Simulation summary

layer of O adatoms on the Si-terminated C49-TiSi2(021) surface (a < c < b setting), surface cell area 1.36 nm² by rev-vdW-DF2 (remark: not checked against measurements; lies above a mixture of thinner and denser layers in rev-vdW-DF2) => average formation energy per adsorbate at a coverage of 5.9 nm⁻², relative to gas-phase O2 -3.69 eV, average formation energy per adsorbate at a coverage of 7.4 nm⁻², relative to gas-phase O2 -3.64 eV